Q: What does transition-state theory on r2SCAN-D4//PBE0-D3(BJ) give for the gas-phase reaction GaEt3 + NH3 → GaEt2(NH2) + C2H6 (remark: not checked against measurements; the barrier from the reactants' complex may be much higher)?
A: The log10 of the rate per molecule in s⁻¹ under 100 Pa of the co-reactant (200 °C) is -3.3, the log10 of the rate per molecule in s⁻¹ under 100 Pa of the co-reactant (300 °C) is -2.2 and the log10 of the rate per molecule in s⁻¹ under 100 Pa of the co-reactant (400 °C) is -1.4.

Task: estimate the transition-state theory on optB88-vdW//r2SCAN+rVV10 result for the reaction O-H* + HfCl4 → O-HfCl3* + HCl at a full inhibitor layer of butylphosphonic acid (bound by BuPO3H2 + OH* → PC4H10O3* + H2O; 3.4 per nm²) on amorphous TiO2 with 4.1 OH per nm² (1.46 nm² cell, gas at 10 Pa) (remark: not checked against measurements; a surface atom is drawn up, over an unknown barrier; from a constrained structure, not a true saddle; one patch of a glass that a learned potential made; other bonds change too; with estimated vibrations).
Answer: log10 of the net rate per site in s⁻¹, ignoring competing reactions (150 °C) -24.8, log10 of the net rate per site in s⁻¹, ignoring competing reactions (250 °C) -17.6 and log10 of the net rate per site in s⁻¹, ignoring competing reactions (350 °C) -13.1

Q: What does PBE0-D3(BJ)//ωB97X-D3(BJ) give for dissociative electron capture by AuF yielding Au⁻ + F in the gas phase (remark: not checked against measurements)?
A: The thermochemical threshold energy at 0 K is 0.84 eV.

Task: estimate the r2SCAN+rVV10 result for the etch step (*Si)GeHF2 → *SiH + GeF2(g) (GeF2 leaving) on Si(111) with one H on each top Si atom (1.15 nm² cell) (remark: not checked against measurements).
Answer: reaction energy (to the adsorbed products, before desorption) 0.43 eV

Q: What does transition-state theory on optB88-vdW//r2SCAN+rVV10 give for the reaction [C4H9O3P]H* + Hf(NMe2)4 → [C4H9O3P]Hf(NMe2)3* + HNMe2 (Hf(NMe2)4 = tetrakis(dimethylamido)hafnium) at a full inhibitor layer of butylphosphonic acid (bound by BuPO3H2 + OH* → PC4H10O3* + H2O; 3.4 per nm²), less one molecule per cell, on amorphous SiO2 with 4.1×10¹⁴ OH/cm² (1.45 nm² cell, gas at 10 Pa) (remark: not checked against measurements; a chelated product may be lower; an upper limit; one patch of a glass that a learned potential made; the slab has a lower form; with estimated vibrations)?
A: The Arrhenius activation energy of desorption of the gaseous product (250 °C) is 0.94 eV and the log10 of the rate constant of desorption of the gaseous product in s⁻¹ (250 °C) is 7.8.

Task: estimate the RPBE ΔSCF on r2SCAN+rVV10 geometries result for a surface O atom (bonded to Ru, and to C of the adsorbate; 1.0 Å above the adsorbate-free surface's top heavy atom) beside reacted hexafluorobutadiene (split into F (on Ru) and C4F5 (on O and Ru)) on (2×2)-O_hcp/Ru(0001) at θ_O = 0.25 (coverage 0.99 per nm²) (remark: its lab check passed, but had no case like this; other products may be lower).
Answer: core-level O 1s binding energy (from the Fermi level, calibrated to one measured line) 531.77 eV

Task: estimate the ωB97M-V/C-PCM//B3LYP-D4 with no outer waters and a literature proton hydration energy result for the aqueous half-reaction [MoCl4(H2O)2] + e⁻ ⇌ [MoCl4(H2O)2]⁻ (remark: the same calculation in ωB97M-V/SMD missed its lab check).
Answer: standard reduction potential vs SHE 1.25 V

Q: What does r2SCAN+rVV10 give for bis(cyclopentadienyl)ruthenium adsorbed on amorphous HfO2 with 6.7×10¹⁴ OH/cm² (1.19 nm² cell) (remark: not checked against measurements; one patch of a glass that a learned potential made)?
A: The molecular adsorption energy (negative if bound) is -1.08 eV.